the reaction NbCl5* → NbCl4* + Cl* on Si-terminated NbSi2(10-12) precovered with 3.3 N(CH3)2 per nm², 1.53 nm² cell
functional: rev-vdW-DF2
remark: this method missed its lab check on clean surfaces' barriers; the layer rearranges into a higher form than its reference, and a lower one may exist; the saddle has no imaginary mode on a rigid slab; the surface itself rearranges; the search may have missed a lower arrangement of the layer
E_a from the adsorbed reactant: 0.18 eV

surface reaction CCCHCO_ads → CHCC_ads + CO_ads over Ir(100)
functional: r2SCAN+rVV10//rev-vdW-DF2
remark: the same calculation in rev-vdW-DF2 missed its lab check
E_a from the adsorbed reactant: 0.85 eV

N2O* → N2* + O* on Ru(0001) precovered with 5.9 Cl/nm², 1.02 nm² surface supercell
functional: optB88-vdW//rev-vdW-DF2
remark: the same calculation in rev-vdW-DF2 missed its lab check on clean surfaces' barriers; the saddle is mainly another motion than the bond's breaking
E_a from the adsorbed reactant: 0.73 eV
reverse activation energy relative to the separately adsorbed products: 3.75 eV
transition-state energy relative to the gas-phase reactant: -0.05 eV
transition-state destabilisation relative to the clean surface, both energies referenced to the gas (positive = less stable): 1.12 eV

the reaction cyclo[CH2CH2CH2CH2CH2]* → cyclo[CH2CH2CH2CH2CH]* + H* on Al/Ru-terminated RuAl(110)
functional: rev-vdW-DF2
remark: this method missed its lab check
E_a from the adsorbed reactant: 0.69 eV
transition-state energy relative to the gas-phase reactant: -0.04 eV

reaction Rh(cyclo[CH2CH2CHCHCH2CHCHCH])(Cp)* → Rh(Cp)* + cyclo[CH2CH2CHCHCH2CHCHCH]* on Rh(100)
functional: rev-vdW-DF2
remark: this method missed its lab check; an adsorbate's ring lies on the surface, and has nearly left its metal; close to its periodic image, so may depend on the cell's size; DFT didn't follow the whole path; an earlier saddle may be higher
E_a from the adsorbed reactant: 0.53 eV

acac elimination, SiCl3OC(CH3)(CHC(CH3)(O))* → acac* + SiCl3*, on Ni/Si-terminated NiSi(010) (b < a < c axis convention), acac: acetylacetonate
functional: r2SCAN+rVV10//rev-vdW-DF2
remark: the same calculation in rev-vdW-DF2 missed its lab check; a lower, chelated state may have been missed; the path may rise further; only an estimate, as no saddle converged
E_a from the adsorbed reactant: 0.48 eV

reaction Ti(CH3CH(CH3)O)(CH3C(CH3)O)* → Ti(CH3CH(CH3)O)* + CH3C(CH3)O* on Si/Ti-terminated Ti5Si3(0001)
functional: RPBE//rev-vdW-DF2
remark: the program warned about an electronic state; the saddle has no imaginary mode on a rigid slab
E_a from the adsorbed reactant: 0.52 eV

CH3CH(CH3)OH* → CH3C(CH3)OH* + H* on Mo(110) precovered with 2.7 CH2CHCH2/nm², 1.12 nm² surface supercell
functional: RPBE//rev-vdW-DF2
remark: the reactant is unbound in this method, so this means little
E_a from the adsorbed reactant: 1.50 eV

the reaction Al(acac)Cl* → AlCl* + acac* on Al/Cu-terminated η2-CuAl(001) (axes b < c < a), acac: acetylacetonate
functional: optB88-vdW//rev-vdW-DF2
remark: the same calculation in rev-vdW-DF2 missed its lab check
E_a from the adsorbed reactant: 1.74 eV

splitting of surface-bound SiFI2 into surface-bound SiFI and one iodine adatom on the silicon/titanium-terminated (131) face of C54 TiSi2 (a-axis shortest, c-axis longest)
functional: RPBE//rev-vdW-DF2
E_a from the adsorbed reactant: 0.06 eV

reaction Al(Me-amd)I* → AlI* + Me-amd* on Al-terminated Ni2Al3(10-11), Me-amd: N,N'-dimethylacetamidinate
functional: RPBE//rev-vdW-DF2
E_a from the adsorbed reactant: 0.50 eV

the reaction HfHCpCl* → HfH(Cp)* + Cl* on Hf/N-terminated HfN(100)
functional: r2SCAN+rVV10//rev-vdW-DF2
remark: the same calculation in rev-vdW-DF2 missed its lab check
E_a from the adsorbed reactant: 0.89 eV